Calculated properties

Calculations on Ta2B (R3m) (on the lattice of Zr2B) with LDA yield a density of states within about 0.2 eV of the Fermi level of 0.914 states/eV per atom.

Calculations on corundum V2O3 (R-3c) (-3% biaxial strain in the (10-10) plane, other dimensions held) with PBEsol+SOC yield a density of states within about 0.2 eV of the Fermi level of 0.395 states/eV per atom, a largest spin moment on one atom of 0.952 μB and a largest orbital moment on one atom, in size of 0.010 μB. When unstrained V2O3 (R-3c) is measured, the ordered moment is 1.2 μB (for V).

Calculations on TaTi$_{2}$SiC$_{4}$ (#156) (under uniaxial strain of -2.4% in the [0001] direction, other dimensions fixed) with r2SCAN yield a density of states within about 0.2 eV of the Fermi level of 0.252 states/eV per atom, an energy relative to the unstrained cell of 6.963 meV/atom and a uniaxial stress, positive in tension of -7.373 GPa.

Calculations on cadmium(II) oxide (#225) (under uniaxial strain of -2.4% in the [001] direction, other dimensions fixed) with PBEsol yield a density of states within about 0.2 eV of the Fermi level of 0.171 states/eV per atom, a mean Fermi velocity of 2.329 10⁵ m/s, an energy relative to the unstrained cell of 5.450 meV/atom and a uniaxial stress, positive in tension of -5.930 GPa.

With TASK, we obtain for In$_{2}$Ga$_{2}$TiN$_{5}$ (#160) (in the In$_{2}$Ga$_{2}$AlN$_{5}$ lattice) a density of states within about 0.2 eV of the Fermi level of 0.071 states/eV per atom, a spin polarisation near the Fermi level of 47.54 % and a largest spin moment on one atom of 0.625 μB.

Calculations on Ru$_{2}$CuAl$_{3}$ (#156) (in the Ag$_{2}$CuAl$_{3}$ lattice) with HSE06 yield a density of states within about 0.2 eV of the Fermi level of 0.573 states/eV per atom.

Calculations on Al2B3As3Sb2 (Imm2) (at 8 GPa) with r2SCAN+D4 (remark: doubtful: the result may owe much to the strain of another method's geometry) yield a density of states within about 0.2 eV of the Fermi level of 0.167 states/eV per atom.

With HSE12s, we obtain for Nb$_{5}$Cr (#65) ((010) plane strained biaxially by -3.6%) a density of states within about 0.2 eV of the Fermi level of 0.870 states/eV per atom, an energy relative to the unstrained cell of 16.85 meV/atom and a mean in-plane stress, positive in tension of -3.334 GPa.

Calculations on Ti$_{3}$LiAl$_{2}$ (#65) with HSE06 yield a density of states within about 0.2 eV of the Fermi level of 0.639 states/eV per atom.

With r2SCAN+SOC, we obtain for Mn$_{2}$W (#12) a density of states within about 0.2 eV of the Fermi level of 0.753 states/eV per atom, a largest spin moment on one atom of 2.795 μB and a largest orbital moment on one atom, in size of 0.018 μB.

Calculations on SrPtP (#187) with LDA yield a density of states within about 0.2 eV of the Fermi level of 0.433 states/eV per atom and a mean Fermi velocity of 6.492 10⁵ m/s.

With HISS, we obtain for Ti$_{2}$SiN (#194) a density of states within about 0.2 eV of the Fermi level of 0.262 states/eV per atom.

With r2SCAN, we obtain for V$_{2}$MoRu (#123) a density of states within about 0.2 eV of the Fermi level of 0.450 states/eV per atom and a mean Fermi velocity of 4.738 10⁵ m/s.

Calculations on Sr$_{2}$CaInO (#123) with r2SCAN (remark: doubtful) yield a density of states within about 0.2 eV of the Fermi level of 0.424 states/eV per atom.

With PBEsol, we obtain for Au2C (P63/mmc) (on the lattice of Au2B) a density of states within about 0.2 eV of the Fermi level of 0.405 states/eV per atom.

With vdW-DF-cx, we obtain for Sn$_{2}$Pb$_{3}$Si$_{3}$ (#35) ((001) plane strained biaxially by +0.5%) a density of states within about 0.2 eV of the Fermi level of 0.168 states/eV per atom, an energy relative to the unstrained cell of 0.236 meV/atom and a mean in-plane stress, positive in tension of 0.263 GPa.

With r2SCAN, we obtain for V$_{2}$Co (#140) a density of states within about 0.2 eV of the Fermi level of 1.079 states/eV per atom, a Drude plasma energy (mean over directions) of 3.297 eV, a Drude plasma energy (in the basal plane) of 3.387 eV, a Drude plasma energy (along c) of 3.108 eV, a resistivity times mean free path, ρλ (mean over directions) of 10.02 10⁻¹⁶ Ω m² and a resistivity times mean free path, ρλ (in the basal plane) of 9.809 10⁻¹⁶ Ω m².

Calculations on TiMo2Cr (P4/mmm) with PBEsol+SOC yield a density of states within about 0.2 eV of the Fermi level of 0.787 states/eV per atom.

Calculations on HfSeTe (#156) with vdW-DF-cx yield a density of states within about 0.2 eV of the Fermi level of 0.160 states/eV per atom and a mean Fermi velocity of 3.155 10⁵ m/s.

With PBEsol+SOC, we obtain for VCu$_{2}$ (#71) (in the VNi$_{2}$ lattice) a density of states within about 0.2 eV of the Fermi level of 0.812 states/eV per atom.

Calculations on Y$_{4}$CNS$_{2}$ (#10) with vdW-DF yield a density of states within about 0.2 eV of the Fermi level of 0.238 states/eV per atom.

With WC, we obtain for B19 VPt (under uniaxial strain of +4.5% in the [001] direction, other dimensions fixed) a density of states within about 0.2 eV of the Fermi level of 1.085 states/eV per atom and a mean Fermi velocity of 2.958 10⁵ m/s.

Calculations on CaPdGa$_{2}$Sn (#107) with HSE06 yield a density of states within about 0.2 eV of the Fermi level of 0.248 states/eV per atom.

With r2SCAN, we obtain for dimolybdenum nitride (#162) (in the V$_{2}$N lattice) a density of states within about 0.2 eV of the Fermi level of 0.545 states/eV per atom.